DFT results

Compound & Symmetry & Method & Modulus of elasticity in shear [GPa] & Young's modulus [GPa] \\
\hline
CsSbSe₂ & No. 14 & r²SCAN & 8 & 20 \\